Calculated properties

Task: estimate the ωB97M-V//ωB97X-D3(BJ) result for the fragmentation of gas-phase Cr(CO)$_{5}$(PH$_{3}$)⁺ to CO⁺ and neutral Cr(CO)$_{4}$(PH$_{3}$) (remark: not checked against measurements; far from the other functionals; the double hybrid and the other functionals disagree).
Answer: energy change on dissociation at 0 K 8.63 eV

Task: estimate the ωB97M-V//ωB97X-D3(BJ) result for the gas-phase dissociation TiCl4(py)⁺ → TiCl3(py)⁺ + Cl (py: pyridine) (remark: not checked against measurements).
Answer: energy change on dissociation at 0 K 0.57 eV

Task: estimate the ωB97M-V//ωB97X-D3(BJ) result for the gas-phase dissociation SbMe2(OSiMe3)⁺ → SbMe2 + OSiMe3⁺ (rearranged) (remark: not checked against measurements).
Answer: energy change on dissociation at 0 K 1.64 eV

Q: What does ωB97M-V//ωB97X-D3(BJ) give for the gas-phase dissociation CuCl(NMe3)⁻ (in loosely held pieces) → CuCl⁻ + NMe3 (remark: not checked against measurements; the ion is at best metastable; a dipole-bound anion wouldn't show in this basis)?
A: The energy change on dissociation at 0 K is 0.20 eV.

Task: estimate the ωB97M-V//ωB97X-D3(BJ) result for the gas-phase dissociation CoCp(chd)⁺ → CoCp⁺ + chd (chd: 1,3-cyclohexadiene) (remark: not checked against measurements; the double hybrid and the other functionals disagree).
Answer: energy change on dissociation at 0 K 2.71 eV

Task: estimate the ωB97M-V//ωB97X-D3(BJ) result for the gas-phase dissociation Fe(C2Me2)(CO)4⁺ → Fe(C2Me2)(CO)3 + CO⁺ (C2Me2: 2-butyne) (remark: not checked against measurements; the double hybrid and the other functionals disagree).
Answer: energy change on dissociation at 0 K 8.14 eV

Q: What does ωB97M-V//ωB97X-D3(BJ) give for the gas-phase dissociation TeMe(NiPr2)⁺ → TeMe⁺ + NiPr2 (remark: not checked against measurements; the ion is at best metastable)?
A: The energy change on dissociation at 0 K is 3.10 eV.

Q: What does ωB97M-V//ωB97X-D3(BJ) give for the gas-phase dissociation SnH3(hmds)⁺ → SnH2(hmds)⁺ + H (hmds: bis(trimethylsilyl)amido) (remark: not checked against measurements)?
A: The energy change on dissociation at 0 K is 1.67 eV.